TiMnSi2 in Cmmm, NM calculation by r2SCAN => crystal density 5.13 g/cc, cohesive energy per atom 4.83 eV per atom, density of states at the Fermi energy 0.802 per eV per atom
Li5Mn2O8 in Pm by r2SCAN+U => formation energy -1.8 eV per atom